- diamond-cubic Ge in Fd-3m, B on Ge's site next to P on Ge's site, at the measured lattice, charge 0: DFT-r2SCAN average Bader charge of 3 Ge atoms 2.7 Å from the defect center 0.11 e, average Bader charge of 3 Ge atoms 3.0 Å from the defect center 0.15 e, average Bader charge of 6 Ge atoms 4.1 Å from the defect center -0.01 e, average Bader charge of 2 Ge atoms 4.9 Å from the defect center -0.01 e, average Bader charge of 3 Ge atoms 5.1 Å from the defect center 0.00 e, average Bader charge of 2 Ge atoms 5.7 Å from the defect center -0.01 e
- interstitial Ge in amorphous Ta4N5, seeded in the largest open-volume sites and relaxed, site-averaged: DFT-r2SCAN (remark: a learned potential made the glass) Ge Bader charge at the local minimum -0.21 e, VB(Ge), relaxed site 18.3 Å³, Ge magnetic moment at the energy minimum 0.0 μ_B, nearest-neighbor distance of Ge in the relaxed structure 2.16 angstrom
- monoclinic ZrO2, germanium–oxygen defect pair (Ge_Zr–O_i), charge 0, on the O site with 4 Zr at 2.15 to 2.27 Å, atom: Ge with 5 O at 1.82 to 1.93 Å, part of the defect: DFT-r2SCAN ground-state q_Bader(Ge) 2.49 e
- zinc-blende SiGe in F-43m, P on Ge's site next to a vacancy of Si, an ordered alloy, charge +1, atom: Ge with 3 Si at 2.40 to 2.47 Å, 2.1 Å from the defect: DFT-r2SCAN ground-state q_Bader(Ge) -0.19 e
- pristine Cu(111), Ge atom (in Br2Ge; bonded to 2 Br, and to 3 Cu of the surface) of reacted GeBr4 (split into Br2Ge (on Cu) and 2 × Br (on Cu)), adsorbate coverage of 1.14 per nm²: r2SCAN on r2SCAN+rVV10 geometries (remark: other products may be lower) ground-state partial charge on Ge from Bader analysis 0.55 e, q_Bader(Ge) with the core hole (hole charge included) 0.27 e, screening electrons gained by the adsorbate with the core hole (Bader count, which overstates charge transfer) 1.17
- alpha-quartz GeO2 in P3121, No. 152, germanium vacancy, charge 0, atom: Ge with 4 O at 1.73 to 1.82 Å, 1.7 Å from the defect: DFT-r2SCAN ground-state q_Bader(Ge) 2.48 e, Bader charge difference Δq of Ge (defective minus pristine crystal) -0.04 e
- interstitial Ge in amorphous Ta2N, seeded in the largest open-volume sites and relaxed, site-averaged: DFT-r2SCAN (remark: a learned potential made the glass) electrons lost by Ge at the lowest-barrier hop's transition state (Bader analysis) -0.91 e, QTAIM atomic volume of Ge at the saddle point of the hop with the smallest migration barrier 18.4 Å³, magnetic moment of Ge at the saddle point of the jump with the lowest migration barrier 0.0 μ_B, d_min(Ge–X), X = any atom, at the lowest-energy-barrier saddle point 2.33 angstrom
- SiC in F-43m, Ge on Si's site at the extrinsic stacking fault on (111), charge 0: DFT-r2SCAN Q_Bader(Ge), site nearest the fault plane 1.57 e, shortest interatomic distance from Ge at the site adjacent to the fault plane (closest site) 1.954 angstrom, QTAIM charge of Ge at a site remote from the fault 1.54 e, nearest-neighbor distance of Ge far from the fault 1.956 angstrom, relaxation volume far from the fault 3.0 Å³
- bare, unpassivated (110) NiAl, Ge atom (in GeH3; bonded to 3 H, and to 2 Ni of the surface) of reacted GeH4 (split into GeH3 (on Ni) and H (on Ni)), adsorbate coverage of 1.08 per nm²: r2SCAN on r2SCAN+rVV10 geometries (remark: other products may be lower) ground-state partial charge on Ge from Bader analysis 0.69 e, q_Bader(Ge) with the core hole (hole charge included) 0.50 e, screening electrons gained by the adsorbate with the core hole (Bader count, which overstates charge transfer) 0.90
- cubic TaC in Fm-3m, No. 225, interstitial germanium diffusion: DFT-r2SCAN Bader charge of Ge in the lowest-energy configuration -0.66 e, m_Ge, lowest-energy state 0.0 μ_B, relaxation volume in the lowest-energy state 22.2 Å³, d_min(Ge-C) in the lowest-energy configuration 1.93 angstrom, d_min(Ge-Ta) in the lowest-energy configuration 2.46 angstrom
- β-Si3N4, boron–germanium defect pair (B_Si–Ge_Si), charge -1, atom: Ge with 4 N at 1.81 to 1.86 Å, part of the defect: DFT-r2SCAN ground-state q_Bader(Ge) 2.17 e
- interstitial Ge in amorphous W2N, seeded in the largest open-volume sites and relaxed, site-averaged: DFT-r2SCAN (remark: a learned potential made the glass) Ge Bader charge at the local minimum -0.14 e, VB(Ge), relaxed site 15.7 Å³, Ge magnetic moment at the energy minimum 0.0 μ_B, nearest-neighbor distance of Ge in the relaxed structure 2.28 angstrom
- bixbyite Y2O3, substitutional germanium on the yttrium site, charge -1, on the Y site with 6 O at 2.28 Å, atom: Ge with 3 O at 2.01 to 2.06 Å, part of the defect: DFT-r2SCAN ground-state q_Bader(Ge) 1.28 e
- bare, unpassivated (110) RuAl, Ge atom (in GeH2; bonded to 2 H, and to 2 Ru of the surface) of reacted GeH4 (split into GeH2 (on Ru) and 2 × H (on Ru)), adsorbate coverage of 1.00 per nm²: r2SCAN on r2SCAN+rVV10 geometries (remark: other products may be lower) ground-state partial charge on Ge from Bader analysis 0.67 e, q_Bader(Ge) with the core hole (hole charge included) 0.41 e, screening electrons gained by the adsorbate with the core hole (Bader count, which overstates charge transfer) 1.08
- α-quartz SiO2, germanium–sulfur defect pair (Ge_Si–S_O), charge 0, atom: Ge with 3 O at 1.74 to 1.75 Å and 1 S at 2.14 Å, part of the defect: DFT-r2SCAN ground-state q_Bader(Ge) 2.30 e
- cubic Si in Fd-3m, No. 227, Ge replacing Si at the coherent twin interface with (111) twin plane, q = 0: r2SCAN (VASP) Q_Bader(Ge), site nearest the fault plane -0.4 e, distance from Ge on the site closest to the fault plane to its nearest Si neighbor 2.392 angstrom, Ge off-site displacement (site nearest the fault plane) 0.00 angstrom, QTAIM charge of Ge at a site remote from the fault -0.4 e, shortest Ge–Si bond length far from the fault 2.391 angstrom, distance of the Ge atom from its ideal site in the bulk-like region far from the fault 0.00 angstrom
- gaseous germanium tetraiodide (GeI4), Ge atom (bonded to 4 I), isolated-molecule calculation: r2SCAN on r2SCAN+rVV10 geometries ground-state partial charge on Ge from Bader analysis 0.94 e, q_Bader(Ge) with the core hole (hole charge included) 0.62 e
- orthorhombic TiSi2 in Fddd, No. 70, substitutional germanium on the titanium site: DFT-r2SCAN net Bader charge of germanium -0.11 e, atomic magnetic moment of germanium 0.0 μ_B, Ω_rel 6.1 Å³, nearest Ge–Si separation 2.63 angstrom, nearest Ge–Ti separation 3.17 angstrom
- Ir in Fm-3m, Ge on Ir's site at the top of the slip by 1/6[11-2] on (111): DFT-r2SCAN Q_Bader(Ge), site nearest the fault plane 0.68 e, shortest interatomic distance from Ge at the site adjacent to the fault plane (closest site) 2.649 angstrom, QTAIM charge of Ge at a site remote from the fault 0.72 e, nearest-neighbor distance of Ge far from the fault 2.715 angstrom, relaxation volume far from the fault 0.2 Å³
- wurtzite AlN in P63mc, Ge on N's site, charge -1, atom: Ge with 4 Al at 2.20 to 2.23 Å, part of the defect: DFT-r2SCAN ground-state q_Bader(Ge) -2.71 e